MgZn2Cd2O5 in No. 8 | DFT (PBEsol) | ρ 5.736 g/cm3 | ⟨dNN⟩ 2.008 angstrom | lattice parameter a 11.22 angstrom | cell length b 3.336 angstrom | unit-cell edge length c 8.240 angstrom | angle β between the conventional lattice vectors a and c 120.3 degrees
GeSn2N4 in R3m | DFT (PBE) | ρ 6.927 g/cm3 | ⟨dNN⟩ 2.038 angstrom | lattice parameter a 6.295 angstrom | unit-cell edge length c 15.34 angstrom | avg. distance from Sn to its 4 NNs 2.148 angstrom
ScBi2AlO6 in No. 146, neutral O vacancy (VO) (next to 1 Al), supercell size: 30 atoms, reference: pure elements | DFT (PBE) (remark: doubtful: it includes the strain energy of another functional's geometry) | E_f 4.38 eV
PdNiGeSi in No. 26, Pt substituting for Ni (PtNi), 1 of 8 replaced | DFT (PBEsol) | mean density of states in a window of roughly ±0.4 eV centred on EF 0.288 states/eV per atom
Na14Mn2O9 in No. 147, neutral O vacancy (VO) (site 2 of 3), 25 atoms per supercell | hybrid DFT (HSE06) | theoretical largest gap near EF 0.895 eV | theoretical energy of the lowest unoccupied state relative to the highest occupied state 0.895 eV | total magnetization of the cell 10 μ_B | max. atomic spin moment ms 4.421 μ_B
MnP-type PtGe in Pnma, Ga substituting for Ge, 1 in 16 | rev-vdW-DF2 | mean density of states in a window of roughly ±0.4 eV centred on EF 0.260 states/eV per atom
ScAg2 in I4/mmm, (001) surface, 4.5 Å film | DFT (LDA) | mean density of states in a window of roughly ±0.2 eV centred on EF 0.838 states/eV per atom
SrHfSb4 in No. 39, W substituting for Hf (WHf), 1 of 4 replaced | DFT (PBE) | mean density of states in a window of roughly ±0.4 eV centred on EF 0.576 states/eV per atom
Al3PAsSb in No. 8, (010)-oriented surface, 6.1 Å thick | DFT (r2SCAN) (remark: doubtful: it includes the strain energy of another functional's geometry) | surface energy 0.84 J/m^2
HfSi2N4 in No. 6, Ga substituting for Si (GaSi) (site 4 of 4), 25% Ga-doped | HSEsol (remark: doubtful: the moment doesn't fit the electron count, so bands are partly filled on this k-mesh) | theoretical largest gap near EF 1.930 eV | theoretical energy of the lowest unoccupied state relative to the highest occupied state 0.000 eV | total magnetization of the cell 0.601 μ_B | max. atomic spin moment ms 0.423 μ_B
trichromium silicide (Cr3Si) in No. 223 | TPSS | mean density of states in a window of roughly ±0.4 eV centred on EF 0.705 states/eV per atom
K2MnF4 in I4/mmm, (001) surface, 13.1 Å film | DFT (PBEsol) | ionization energy 2.05 eV